Calculated properties

| Compound | Symmetry | Functional | Remark | Enthalpy of formation [eV/atom] |
|---|---|---|---|---|
| Sn3Pb5O12 | P1 | r2SCAN+rVV10 | - | -1.41 |
| tetragonal W3Ge | P4/mmm, tetragonal | LDA | doubtful: it includes the strain energy of another functional's geometry | 0.35 |